4H-SiC, Au in an interstitial position (Auᵢ), total magnetic moment 1 μB for q = +2 and 0 μB for q = +1, metastable configuration at q = +1 by DFT-HSE06 (remark: from an extrapolated curve; such barriers missed their lab check, and real ones can be far lower) -> classical thermal barrier for hole capture from the 1D configuration-coordinate model, starting charge state +1 0.02 eV
monoclinic HfO2 (space group P21/c), Sn on Hf's site next to a vacancy of O, on the O site with 3 Hf neighbours at a mean 2.08 Å, net spin 0 μB at charge +2 and 1 μB at charge +1, in a metastable form at charge +1 by DD-r2SCAN (remark: one charge is never the lowest (negative U); from an extrapolated curve; such barriers missed their lab check, and real ones can be far lower) -> electron capture barrier E_b (classical, CCD, initial charge state q = +2) 0.45 eV